Compound & Symmetry & Case & measured & Functional & Result \\
\hline
Rb17Sc3In16Hf2O40 & Pm, no. 6 & - & - & DFT (r2SCAN) & density 5.96 g/cm³; energy above competing phases 37 meV/atom; cohesive energy 4.48 eV/atom \\
FeSi-type osmium monosilicide & P213, no. 198 & - & density = 13.71 g/cm³ (FeSi type) & DFT (r2SCAN) & density 13.46 g/cm³; energy above competing phases -2 meV/atom; cohesive energy 6.73 eV/atom \\
orthorhombic barium disilicate & - & - & density = 3.7 g/cm³ (sanbornite (β, orthorhombic)) & DFT (r2SCAN) & density 3.76 g/cm³; energy above competing phases -8 meV/atom; cohesive energy 6.37 eV/atom \\
Rb2Sr3Si4Te4O24 & R-3 & - & - & r2SCAN+rVV10 & density 4.91 g/cm³; energy above competing phases 35 meV/atom; cohesive energy 5.09 eV/atom \\
TaPt5Si (tantalum platinum silicide) & P4/mmm, no. 123 & - & - & DFT (r2SCAN) & density 18.09 g/cm³; cohesive energy 6.60 eV/atom; states at Fermi level 0.61 per eV per atom \\
Zr4Hg2C3 (zirconium mercury carbide) & P-3m1, no. 164 & - & - & DFT (r2SCAN) & density 9.08 g/cm³; energy above competing phases -17 meV/atom; cohesive energy 5.97 eV/atom; states at Fermi level 0.19 per eV per atom \\
CsAgHfTe3 (cesium silver hafnium telluride) & Cmcm, no. 63 & - & - & r2SCAN+rVV10 & density 6.75 g/cm³; energy above competing phases 39 meV/atom; cohesive energy 3.91 eV/atom \\
Y2Po2O7 & Fd-3m, no. 227 & - & - & DFT (r2SCAN) & density 7.36 g/cm³; energy above competing phases 101 meV/atom; cohesive energy 5.22 eV/atom \\
TcAl intermetallic & Pm-3m, no. 221 & spin-restricted & - & DFT (r2SCAN) & density 7.45 g/cm³; cohesive energy 5.20 eV/atom; states at Fermi level 1.124 per eV per atom \\
Ca2Zr3Ge4 (calcium zirconium germanide) & Pnma, no. 62 & - & - & DFT (r2SCAN) & density 5.51 g/cm³; cohesive energy 4.87 eV/atom; states at Fermi level 0.579 per eV per atom \\
NiPdTe2Se2 & Pm, no. 6 & - & - & r2SCAN+rVV10 & density 7.60 g/cm³; energy above competing phases 41 meV/atom; cohesive energy 3.60 eV/atom; states at Fermi level 0.42 per eV per atom \\
Th5Ni2Sb4Te4 & I-4, no. 82 & - & - & r2SCAN+rVV10 & density 8.87 g/cm³; energy above competing phases 123 meV/atom; cohesive energy 5.26 eV/atom \\
BaPdCd intermetallic & P4/nmm, no. 129 & - & - & DFT (PBEsol) & density 7.39 g/cm³; states at Fermi level 0.40 per eV per atom \\
Ga2SbAs & Pmc21, no. 26 & - & - & DFT (r2SCAN) & density 5.43 g/cm³; energy above competing phases 36 meV/atom; cohesive energy 3.07 eV/atom \\
Ni6Pt & C2/m & - & - & DFT (r2SCAN) & density 11.42 g/cm³; energy above competing phases 31 meV/atom; cohesive energy 4.82 eV/atom; states at Fermi level 1.23 per eV per atom \\
LiMg7V15AsO32 & P1, no. 1 & - & - & r2SCAN+U & density 4.26 g/cm³; energy above competing phases 27 meV/atom \\
AgNiVO4 (silver nickel vanadium oxide) & Pnma, no. 62 & - & - & r2SCAN+rVV10 & density 5.85 g/cm³; energy above competing phases 28 meV/atom; cohesive energy 5.19 eV/atom \\
NbReSi (niobium rhenium silicide) & P-62m, no. 189 & - & - & DFT (r2SCAN) & density 11.45 g/cm³; energy above competing phases 9 meV/atom; cohesive energy 6.78 eV/atom; states at Fermi level 0.70 per eV per atom \\
RbHf2ZrNbN5 & R3m, no. 160 & - & - & DFT (r2SCAN) & density 8.77 g/cm³; energy above competing phases 55 meV/atom; cohesive energy 6.49 eV/atom; states at Fermi level 0.15 per eV per atom \\
TaNi6Te2 (tantalum nickel telluride) & C2/m, no. 12 & spin-restricted & - & DFT (r2SCAN) & density 9.78 g/cm³; cohesive energy 4.72 eV/atom; states at Fermi level 0.464 per eV per atom \\
NaTa2In intermetallic & P4/nmm, no. 129 & - & - & DFT (PBEsol) & density 9.47 g/cm³; energy above competing phases 145 meV/atom; states at Fermi level 0.64 per eV per atom \\
Cs2NiPt3Ge4 (cesium nickel platinum germanide) & I212121, no. 24 & - & - & DFT (r2SCAN) & density 7.83 g/cm³; energy above competing phases 26 meV/atom; cohesive energy 4.29 eV/atom; states at Fermi level 0.28 per eV per atom \\
Sr3Ag9S8 (strontium silver sulfide) & R3m, no. 160 & - & - & DFT (r2SCAN) & density 5.60 g/cm³; energy above competing phases 31 meV/atom; cohesive energy 3.54 eV/atom; states at Fermi level 0.22 per eV per atom \\
potassium amide & P21/m, no. 11 & - & density = 1.62 g/cm³ & vdW-DF3-opt2 & density 1.78 g/cm³; energy above competing phases -79 meV/atom \\